First-principles data

Task: estimate the r2SCAN result for a symmetric Σ9 (221)[1-10] tilt boundary with S-for-Ru substitution in RuAl (CsCl prototype) (GB solute coverage = 3.75 atoms nm⁻²) (remark: the solute changed the boundary's structure).
Answer: minimum S-Ru distance 2.36 angstrom, minimum S-Al distance 2.39 angstrom, Bader-analysis charge state of the sulfur solute (negative = electrons gained) -1.13 e and GB expansion along the plane normal, referenced to the clean GB 0.19 angstrom